Within r2SCAN meta-GGA, Ce2NiS4 [#11] is found to have a N_5d(EF) of Ce in states/(eV·Ce atom) of 0.052, a N_4f(EF) of Ce in states/(eV·Ce atom) of 2.01, a N_3d(EF) of Ni in states/(eV·Ni atom) of 0.45 and a N_3p(EF) of S in states/(eV·S atom) of 0.092.
Ba2SrPt9 [R-3m] was studied in r2SCAN meta-GGA, where its electronic DOS at the Fermi energy equals 0.58 per eV per atom.
YRh2GeSi [#129] was studied in r2SCAN meta-GGA, where its elastic tensor component C11 equals 232 GPa, its elastic tensor component C12 equals 115 GPa, its elastic tensor component C13 equals 135 GPa, its elastic tensor component C33 equals 222 GPa, its elastic tensor component C44 equals 57.6 GPa and its elastic tensor component C66 equals 65.9 GPa.
Within r2SCAN meta-GGA, Sc5GeBi2 [#62] is found to have a μ_0M_s of 0.11 T and a spin polarisation at the Fermi level of 0.0 %.